Simulation summary

[r²SCAN+rVV10] freestanding (100)-oriented tetragonal ZrO2 (P42/nmc) thin film with a thickness of 8 cation layers, indices for (a, b, c) = (3.6, 3.6, 5.2) Å, 5 H2O(ads) per 37 Å² on each side (remark: not checked against measurements; some molecules are loosely bound and turn easily; sensitive to the arrangement of H): abs(E_vac(top face) − E_vac(bottom face)) = 0.01 eV
[PBEsol on r²SCAN+rVV10 geometries] isolated slab with 5 metal-atom layers built from bulk non-polar Pbcn HfO2 in the (111) orientation, hkl in the 4.9 × 5.7 × 5.2 Å cell setting, NH-for-O substitution at 2 per 48 Å² on each face (remark: not checked against measurements; it may have no barrier to the lower form; sensitive to the arrangement of H; only metastable): abs(E_vac(top face) − E_vac(bottom face)) = 0.31 eV
[r²SCAN on r²SCAN+rVV10 geometries] slab model of the monoclinic Hf0.5Zr0.5O2 (111) surface (P21/c, free-standing, 5 cation layers), layered Hf/Zr ordering, 2 adsorbed H2O per face, 49 Å² surface cell (remark: not checked against measurements; sensitive to the arrangement of H): abs(E_vac(top face) − E_vac(bottom face)) = 0.04 eV
[r²SCAN on r²SCAN+rVV10 geometries] (10-10) slab in vacuum with 6 cation layers cleaved from bulk wurtzite GaN (space group P6_3mc), 2×1 slab model with a 33 Å² cross section, 2 HCl added to each of its two faces (remark: not checked against measurements; sensitive to the arrangement of H): abs(E_vac(top face) − E_vac(bottom face)) = 0.00 eV